Within rev-vdW-DF2//r2SCAN+rVV10, the reaction AsH3 → AsH2* + H* (with the H going to the surface's O, opening one of the surface's Si-O bonds) on dried amorphous SiO2, with strained, exposed Si and 1.4 free OH per nm² (1.45 nm² cell) (remark: not checked against measurements; one patch of a glass that a learned potential made; the slab has a lower form) is found to have a reaction energy with the products still adsorbed, referenced to the separated reactants of -1.17 eV.

Within optB88-vdW//r2SCAN+rVV10, the reaction O-H* + MoCl5 → O-MoCl4* + HCl at a full inhibitor layer of butanethiol (bound by BuSH + OH* → C4H9S* + H2O; 3.0 per nm²), less one molecule per cell, on hydroxylated monoclinic ZrO2(-111), with 4.5 bridging OH per nm² (1.33 nm² cell) (remark: not checked against measurements) is found to have a net reaction energy with reactants and products at infinite separation of -0.99 eV.

Within RPBE//rev-vdW-DF2, the surface reaction CH3C(C)C(CH2)CH3* + O* ⟶ CH3C(C)C(CH)CH3* + OH* on the Ru(0001) slab (remark: not checked against measurements) is found to have a reaction energy for separately adsorbed reactants and products of 0.14 eV.

The reaction O-H* + MoCl5 → O-MoCl4* + HCl at a full inhibitor layer of bis(dimethylamino)dimethylsilane (bound by SiMe2(NMe2)2 + 2 H* → SiC4H13N* + C2H7N; 2.0 per nm²), less one molecule per cell, on a-WO3 with 4.1 OH/nm² (W native oxide model) (surface cell area 1.46 nm²) was studied in optB88-vdW//r2SCAN+rVV10 (remark: not checked against measurements; a product has no bond to the surface, and might desorb; a surface atom is drawn up, over an unknown barrier; one patch of a glass that a learned potential made), where its reaction energy with the products still adsorbed, referenced to the separated reactants equals -1.68 eV and its net reaction energy with reactants and products at infinite separation equals -1.39 eV.

Within optB88-vdW//r2SCAN+rVV10, the reaction Si-H* + MoCl5 → Si-MoCl4* + HCl at a full inhibitor layer of butylphosphonic acid (bound by BuPO3H2 + H* → PC4H10O3* + H2; 5.1 per nm²), less one molecule per cell, on Si(100)-(2×1), with one H on each dimer atom (1.18 nm² cell) (remark: not checked against measurements) is found to have a reaction energy with the products still adsorbed, referenced to the separated reactants of 2.30 eV.

Within optB88-vdW//rev-vdW-DF2, the reaction HCl* + O* → OH* + Cl* on Mo(321) (remark: not checked against measurements) is found to have a reaction energy for separately adsorbed reactants and products of -2.03 eV.

the dissociation of adsorbed CH2C(N)NH into adsorbed CH2C(N)N and H on the Ni/Si-terminated NiSi(111) surface was studied in RPBE//rev-vdW-DF2 (remark: not checked against measurements), where its reaction energy for separately adsorbed reactants and products equals 0.27 eV.

The reaction N-H* + Hf(NEtMe)4 → N-Hf(NEtMe)3* + HNEtMe (Hf(NEtMe)4 = tetrakis(ethylmethylamido)hafnium) on AlN(0001), with NH2 on three in four of the top Al atoms and NH3 on the rest (1.00 nm² cell) was studied in rev-vdW-DF2//r2SCAN+rVV10 (remark: not checked against measurements; the polar slab has an unscreened field), where its reaction energy with the products still adsorbed, referenced to the separated reactants equals 0.05 eV, its net reaction energy with reactants and products at infinite separation equals 0.38 eV, its ΔE_r for non-interacting reactants going to non-interacting products, with the surface annealed equals -1.06 eV and its ΔE_des (gaseous product) equals 0.33 eV.